First-principles data

r2SCAN predicts that Cu2HfIn (Fm-3m) has a C_abs/V of a small sphere in water (400–700 nm) of 16 μm²/μm³ and a C_abs/V of a small sphere in water (700–1350 nm) of 7.4 μm²/μm³.

r2SCAN gives Sc3Rh4Sn intermetallic (#166) a C_abs/V of a small sphere in water (400–700 nm) of 16 μm²/μm³ and a C_abs/V of a small sphere in water (700–1350 nm) of 6.4 μm²/μm³.

r2SCAN predicts that HfIr3Zn2 intermetallic (#65) has a C_abs/V of a small sphere in water (400–700 nm) of 12 μm²/μm³ and a C_abs/V of a small sphere in water (700–1350 nm) of 5.8 μm²/μm³.

r2SCAN gives Y2Pt4InSi3 (P-4m2) a C_abs/V of a small sphere in water (400–700 nm) of 21 μm²/μm³ and a C_abs/V of a small sphere in water (700–1350 nm) of 8.0 μm²/μm³.

r2SCAN gives Fe5AlSi4 (P4/mmm) a C_abs/V of a small sphere in water (400–700 nm) of 12 μm²/μm³ and a C_abs/V of a small sphere in water (700–1350 nm) of 6.0 μm²/μm³.

r2SCAN predicts that ScRhIr6 intermetallic (#225) has a C_abs/V of a small sphere in water (400–700 nm) of 10 μm²/μm³ and a C_abs/V of a small sphere in water (700–1350 nm) of 2.1 μm²/μm³.

r²SCAN+rVV10 predicts that CaSn2Sb (P4/mmm) has a C_abs/V of a small sphere in water (400–700 nm) of 11 μm²/μm³ and a C_abs/V of a small sphere in water (700–1350 nm) of 2.0 μm²/μm³.

r2SCAN gives TbCu2Ge2 (I4/mmm) a C_abs/V of a small sphere in water (400–700 nm) of 16 μm²/μm³ and a C_abs/V of a small sphere in water (700–1350 nm) of 5.6 μm²/μm³.

r2SCAN predicts that scandium hafnium antimonide (ScHf2Sb) (#63) has a C_abs/V of a small sphere in water (400–700 nm) of 14 μm²/μm³ and a C_abs/V of a small sphere in water (700–1350 nm) of 6.1 μm²/μm³.

r2SCAN predicts that Sc6PtAg5 intermetallic (#71) has a C_abs/V of a small sphere in water (400–700 nm) of 28 μm²/μm³ and a C_abs/V of a small sphere in water (700–1350 nm) of 8.9 μm²/μm³.

r2SCAN predicts that palladium indium antimonide (Pd3InSb2) (#63) has a C_abs/V of a small sphere in water (400–700 nm) of 21 μm²/μm³ and a C_abs/V of a small sphere in water (700–1350 nm) of 4.8 μm²/μm³.

r2SCAN gives MgAl2 (P63/mmc) a C_abs/V of a small sphere in water (400–700 nm) of 5.0 μm²/μm³ and a C_abs/V of a small sphere in water (700–1350 nm) of 1.2 μm²/μm³.

r2SCAN predicts that Mg6IrBi2 intermetallic (#189) has a C_abs/V of a small sphere in water (400–700 nm) of 16 μm²/μm³ and a C_abs/V of a small sphere in water (700–1350 nm) of 8.7 μm²/μm³.

r²SCAN+rVV10 predicts that cadmium palladium bromide (CdPdBr5) (#15) has a C_abs/V of a small sphere in water (400–700 nm) of 20 μm²/μm³ and a C_abs/V of a small sphere in water (700–1350 nm) of 11 μm²/μm³.

r2SCAN gives Tb5Mg24 (I-43m) a C_abs/V of a small sphere in water (400–700 nm) of 15 μm²/μm³ and a C_abs/V of a small sphere in water (700–1350 nm) of 3.7 μm²/μm³.

r2SCAN predicts that NbAs (Pnma) has a C_abs/V of a small sphere in water (400–700 nm) of 12 μm²/μm³ and a C_abs/V of a small sphere in water (700–1350 nm) of 4.8 μm²/μm³.

r2SCAN gives Th7Rh3 intermetallic (#186) a C_abs/V of a small sphere in water (400–700 nm) of 15 μm²/μm³ and a C_abs/V of a small sphere in water (700–1350 nm) of 2.8 μm²/μm³.

r2SCAN gives LaPd9Au3 intermetallic (#12) a C_abs/V of a small sphere in water (400–700 nm) of 16 μm²/μm³ and a C_abs/V of a small sphere in water (700–1350 nm) of 5.1 μm²/μm³.

r2SCAN predicts that Sr3Pd4Al2 intermetallic (#12) has a C_abs/V of a small sphere in water (400–700 nm) of 34 μm²/μm³ and a C_abs/V of a small sphere in water (700–1350 nm) of 5.0 μm²/μm³.

r2SCAN gives magnesium nickel copper germanide (Mg2NiCuGe2) (#72) a C_abs/V of a small sphere in water (400–700 nm) of 21 μm²/μm³ and a C_abs/V of a small sphere in water (700–1350 nm) of 7.1 μm²/μm³.

r2SCAN predicts that Lu6Ni2Sn intermetallic (#71) has a C_abs/V of a small sphere in water (400–700 nm) of 17 μm²/μm³ and a C_abs/V of a small sphere in water (700–1350 nm) of 5.6 μm²/μm³.

r²SCAN+rVV10 gives La3SbI3 (#214) a C_abs/V of a small sphere in water (400–700 nm) of 15 μm²/μm³ and a C_abs/V of a small sphere in water (700–1350 nm) of 21 μm²/μm³.

r2SCAN predicts that ScAlGe2 (I4/mmm) has a C_abs/V of a small sphere in water (400–700 nm) of 9.2 μm²/μm³ and a C_abs/V of a small sphere in water (700–1350 nm) of 3.9 μm²/μm³.

r2SCAN gives La2AgGa10 (I4/mmm) a C_abs/V of a small sphere in water (400–700 nm) of 10 μm²/μm³ and a C_abs/V of a small sphere in water (700–1350 nm) of 3.5 μm²/μm³.

r2SCAN gives Sc5TiRu6 intermetallic (#71) a C_abs/V of a small sphere in water (400–700 nm) of 12 μm²/μm³ and a C_abs/V of a small sphere in water (700–1350 nm) of 10 μm²/μm³.

r2SCAN predicts that Cu2BSe3 (#36) has a C_abs/V of a small sphere in water (400–700 nm) of 3.6 μm²/μm³ and a C_abs/V of a small sphere in water (700–1350 nm) of 22 μm²/μm³.

r2SCAN gives RuRh intermetallic (#164) a C_abs/V of a small sphere in water (400–700 nm) of 5.9 μm²/μm³ and a C_abs/V of a small sphere in water (700–1350 nm) of 2.3 μm²/μm³.

r2SCAN predicts that lanthanum palladium arsenide (LaPd2As2) (#129) has a C_abs/V of a small sphere in water (400–700 nm) of 18 μm²/μm³ and a C_abs/V of a small sphere in water (700–1350 nm) of 8.3 μm²/μm³.

r2SCAN gives strontium palladium germanide (Sr4Pd3Ge) (#25) a C_abs/V of a small sphere in water (400–700 nm) of 24 μm²/μm³ and a C_abs/V of a small sphere in water (700–1350 nm) of 8.4 μm²/μm³.

r2SCAN predicts that LaMgRh (Pnma) has a C_abs/V of a small sphere in water (400–700 nm) of 14 μm²/μm³ and a C_abs/V of a small sphere in water (700–1350 nm) of 6.3 μm²/μm³.

r2SCAN predicts that Mg3Au4In7 (C2/m) has a C_abs/V of a small sphere in water (400–700 nm) of 8.1 μm²/μm³ and a C_abs/V of a small sphere in water (700–1350 nm) of 2.0 μm²/μm³.

r2SCAN gives scandium gallium germanide (Sc5GaGe2) (#140) a C_abs/V of a small sphere in water (400–700 nm) of 19 μm²/μm³ and a C_abs/V of a small sphere in water (700–1350 nm) of 6.1 μm²/μm³.